{"compound": "LaYFe2CSi2", "space_group": "Cm", "system": "+1.2% uniaxial strain along [010]", "method": "GGA-PBEsol", "volume per atom [Å³/atom]": 16.0}
{"compound": "Sc₃RhCu₂Al₃", "space_group": "#189", "method": "vdW-DF", "density of states N(E) averaged over approximately E_F ± 0.2 eV [states/eV per atom]": 0.851}
{"compound": "HfMo₂TiO₈", "space_group": "#10", "method": "SCAN", "magnetic moment [μB per atom]": 0.33}
{"compound": "MgCoPt₂B", "space_group": "#123", "system": "lattice parameters set to MgCoNi₂B values", "method": "MGGAC", "density of states N(E) averaged over approximately E_F ± 0.2 eV [states/eV per atom]": 0.373, "spin polarization near E_F [%]": -23.55, "maximum atom-resolved spin moment [μB]": 1.221}
{"compound": "LaInMgTeSe₂", "space_group": "#6", "method": "PET-OMAD-S (machine-learned potential)", "isotropic shear modulus μ (Hill approximation) [GPa]": 10.92, "VRH Young's modulus [GPa]": 27.16, "Hill-averaged Poisson ratio": 0.243, "isotropic aggregate V_P [km/s]": 2.557, "polycrystalline shear wave velocity [km/s]": 1.489, "Debye characteristic temperature from elastic data [K]": 155.5}
{"compound": "Fe5Ga", "space_group": "P4/mmm", "method": "HSE06", "theoretical E_g [eV]": 0.00}
{"compound": "Y6O3N2", "space_group": "C2/m", "method": "HSE06", "density of states N(E) averaged over approximately E_F ± 0.4 eV [states/eV per atom]": 0.289}
{"compound": "Mn₂Ir₄GaAl", "space_group": "#123", "method": "HSE06", "volume per atom [Å³/atom]": 13.9}
{"compound": "Fe7Co", "space_group": "R-3m", "method": "GGA-PBEsol", "unit cell dimension a [Å]": 3.953, "cell length c [Å]": 19.38, "ρ [g/cm³]": 8.547, "avg. NN distance r_NN [Å]": 2.420}
{"compound": "V₃CoGaTe₈", "space_group": "#160", "method": "GGA-PBEsol", "remark": "doubtful: the cell's symmetry or starting geometry may have kept it from a lower structure", "unit cell dimension a [Å]": 7.629, "cell length c [Å]": 18.64, "ρ [g/cm³]": 6.907, "avg. NN distance r_NN [Å]": 2.589}
{"compound": "Pu₃Si₂", "space_group": "#127", "method": "GGA-PBEsol", "magnetic moment [μB per atom]": 3.28}
{"compound": "thiourea (CH₄N₂S)", "space_group": "#62", "system": "uniaxially strained by +1.2% along [001]", "method": "HSE06+D3", "remark": "doubtful", "m_h* (harmonic average over directions) [m₀]": 1.397}